DFT results

- La3Co2B2N3 [I4/mmm], (001) surface, ending in N over La: r2SCAN work function Φ 2.03 eV
- SnCdSbAs (001) [Cc], SbAs termination above CdSn and, on the other side, CdSn termination above SbAs: r2SCAN+rVV10 average surface energy of the two slab faces 0.77 J m⁻², tensile surface stress averaged over both faces and all in-plane directions 0.7 N/m
- Ga2Zn3CdAg2S8 [P1], Co substitutional on Zn (CoZn), 1a site (0.99, 0.5, 0.76), most favorable growth conditions for the defect: r2SCAN with HSE06 band edges formation energy (charge +1, Fermi level at VBM) -0.31 eV, formation energy (charge 0, Fermi level at VBM) -0.01 eV, formation energy (charge -1, Fermi level at VBM) 2.46 eV
- AgRhCa4 (11-1) [C2/c], Ca termination above Ca and, on the other side, Ca termination above Rh: r2SCAN average surface energy of the two slab faces 0.65 J m⁻², tensile surface stress averaged over both faces and all in-plane directions 0.5 N/m
- 2H-ScCuO2, excess electron self-trapped as a small polaron: r2SCAN (remark: the carrier may be free) polaron binding energy 0.50 eV, E_c − E_t 1.59 eV, energy cost of the lattice distortion 1.09 eV, barrier height for site-to-site hopping 0.26 eV
- monoclinic HfO2, migration of the Be interstitial, charge state +2: r2SCAN (remark: this method missed its lab check) migration energy along the [0 0 1] direction 0.59 eV
- SnCa2Ge2 (201) [P4/mbm], Ge termination above Ca: r2SCAN azimuthally averaged tensile surface stress 0.7 N/m
- Sn2Cd2Sb3As (111) [C2], Cd termination above CdSn2 and, on the other side, Sb3As termination above CdSn2: r2SCAN+rVV10 average surface energy of the two slab faces 0.54 J m⁻², tensile surface stress averaged over both faces and all in-plane directions 0.2 N/m
- Cr2N (10-10) [P-31m], Cr2N termination above Cr2N and Cr2N: r2SCAN outward relaxation of surface N atoms relative to the slab center 0.10 angstrom, outward relaxation of surface Cr atoms relative to the slab center 0.07 angstrom
- Ca2BiGaO6 [P21/c], N on O's site, site 4e at 0.36 0.21 0.05: r2SCAN with HSE06 band edges emission bandwidth at 300 K for hole capture by a center of charge -1 0.54 eV
- SrLi2GeS4 [I-42m], Mg substitutional on Li (MgLi), growth conditions giving the lowest defect formation energy: r2SCAN with HSE06 band edges (remark: further charges may be stable) defect formation enthalpy with the Fermi energy at midgap 0.38 eV
- Ti5TaC4 [C2/m], (20-1) surface, ending in half a plane of Ti over Ti and 2 C: r2SCAN surface formation energy 2.97 J m⁻²
- BiTlTe2 [R-3m], Tl antisite on the Bi site (TlBi), growth conditions giving the lowest defect formation energy: r2SCAN+rVV10 with HSE06 band edges (remark: further charges may be stable) formation energy (charge 0, Fermi level at VBM) 0.61 eV, formation energy (charge -1, Fermi level at VBM) 0.67 eV, formation energy (charge -2, Fermi level at VBM) 0.73 eV
- hashemite (CrBaO4), (100) surface plane, BaO termination above O: r2SCAN outward relaxation of surface Ba atoms relative to the slab center -0.31 angstrom, outward relaxation of surface O atoms relative to the slab center -0.30 angstrom
- hexagonal Ga2S3 [P61], F on S's site, site 6a at 0.01 0.67 0.71: r2SCAN with HSE06 band edges ε(+1/−1) − E_v 1.87 eV, E_c − ε(+1/−1) 1.05 eV
- Al2Ca2SiO7 (10-1) [P2_1], O termination above AlO, from the bulk band edges: HSE06 CBM depth below vacuum 1.61 eV
- Ta3N5 [Cmcm], neutral N vacancy, site 8f at 0 0.31 0.07, N-rich: r2SCAN formation energy before relaxation 3.42 eV
- Si, Sb–Cl defect pair (Sb_Si–Cl_i): HSE06 M_tot (q = 0) 0 μ_B
- Ca5Sn2As6 [Pbam], Sn vacancy: r2SCAN+rVV10 with HSE06 band edges ε(+2/0) − E_v 0.34 eV, E_c − ε(+2/0) 0.46 eV, ε(0/−2) − E_v 0.60 eV, E_c − ε(0/−2) 0.20 eV
- TiMg3BaN4 [Cm], O substitutional on N (ON), 2a site (0.25, 0, 0.85), most favorable growth conditions for the defect: r2SCAN with HSE06 band edges (remark: further charges may be stable) formation energy (charge +1, Fermi level at VBM) -1.88 eV, formation energy (charge 0, Fermi level at VBM) 1.41 eV
- GaAl3N4 [P-43m], Mg on Al's site: HSE06 (remark: further charges may be stable) ε(0/−1) − E_v 0.76 eV, E_c − ε(0/−1) 3.87 eV
- MgZn2N2 [P-3m1], (0001) surface, ending in Zn over N, from the bulk band edges: HSE06 CBM depth below vacuum 2.49 eV
- BaCa2Se3 [P-3m1], (10-10) surface, ending in half a plane of BaSe over CaSe, from the bulk band edges: HSE06 CBM depth below vacuum 2.02 eV
- ZnCu2SiTeS3 [Cm], Pm substitutional on Cu (PmCu): r2SCAN with HSE06 band edges (remark: further charges may be stable) emission bandwidth at 300 K for hole capture by a center of charge +1 0.28 eV
- Co7W [P-6m2], Co_W + W_Co antisite pair, charge: 0: r2SCAN formation energy of a close antisite pair -1.21 eV
- bixbyite In2O3, migration of the Be interstitial, charge state +2: RPA+ on r2SCAN's orbitals (remark: this method missed its lab check) E_m (3D) 1.67 eV
- Lu3Al5O12 [Ia-3d], Al and Lu on each other's sites, charge: 0: r2SCAN formation energy of a close antisite pair 3.41 eV
- Ag3FeF8 [P1], (010) surface, ending in F over AgF, from the bulk band edges: HSE06 CBM depth below vacuum 7.19 eV
- zinc-blende GaN, H interstitial defect (H_i): HSE06 ε(+1/−1) − E_v 2.79 eV, E_c − ε(+1/−1) 0.21 eV
- ZrTeSe2 [P2_1/m]: r2SCAN+rVV10 E_exf 21.7 meV/Å^2, energy cost per atom of exfoliating a layer 57 meV per atom, single-layer ionisation potential 5.12 eV
- TiZrPb2O6 [P4mm], Tl substitutional on Pb (TlPb), growth conditions giving the lowest defect formation energy: r2SCAN with HSE06 band edges formation energy (charge +1, Fermi level at VBM) 0.10 eV, formation energy (charge -1, Fermi level at VBM) 1.79 eV
- V7O13 [P-1]: r2SCAN computed energy gap E_g in the insulating spin channel 2.93 eV